When Li3As (Pm-3n) is calculated with PBEsol, the minimum optical phonon frequency ω_min at the Γ point (imaginary modes negative) is 128.2 cm-1, the average lattice thermal conductivity at 300 K is 4.530 W/m·K and the orientation-averaged phonon thermal conductivity at 300 K for isotopically pure material is 4.646 W/m·K.

When NiAuCu2 (R3m) is calculated with r²SCAN+rVV10, the atomic volume is 12.9 Å³/atom.

We ran LDA on MoAg2Cu (I4/mmm) (using the MoRh2Cu cell parameters) and found that its average DOS within approximately ±0.2 eV of the Fermi level is 0.851 states/eV per atom and its average electron speed at the Fermi level is 2.520 10⁵ m/s.

When Zr2PdNiZn2In2 (P-4m2) is calculated with HISS, the average DOS within approximately ±0.2 eV of the Fermi level is 0.276 states/eV per atom.

We ran HSE06 on CaLaNi2As2 (P-3m1) and found that its minimum optical phonon frequency ω_min at the Γ point (imaginary modes negative) is 88.37 cm-1.

When Ge2Si (I4/mcm) is calculated with HSE06, the atomic volume is 17.7 Å³/atom.

When Zr8Fe3Ni (P422) is calculated with LDA, the theoretical VBM–CBM gap is 0.00 eV.

We ran WC on CsAg2F3 (Immm) and found that its m_e* is 0.42 mₑ.

We ran PBEsol on MgY3O (Pm-3m) and found that its atomic volume is 21.8 Å³/atom.

We ran PBEsol on InSnBi (Cm) and found that its a-axis length is 5.136 Å, its lattice constant b is 5.086 Å, its c is 6.817 Å, its density ρ is 8.896 g/cm^3, its average nearest-neighbor distance is 3.267 Å and its avg. distance from Sn to its 12 NNs is 3.396 Å.

When La6InSn3 (Pmm2) is calculated with PET-MAD-S 1.6 (machine-learned potential), the minimum optical phonon frequency ω_min at the Γ point (imaginary modes negative) is -32.18 cm-1.

When Ba2Zn2SiSn (P-6m2) is calculated with PBEsol, the minimum optical phonon frequency ω_min at the Γ point (imaginary modes negative) is 61.67 cm-1, the e-ph resistivity at 300 K (I ∥ ab) is 46.85 μΩ cm, the phonon-induced electrical resistivity in the c direction at 300 K is 177.1 μΩ cm, the electron-phonon interaction constant lambda is 0.235 and the electron mean free path at 300 K is 8.257 nm.